CdBe₂S₂Se [#44] by PBEsol => θD from the mean sound velocity 387.3 K
CaCuMgSi2 [I-4m2] by PBEsol => mean atomic volume 18.0 Å3/atom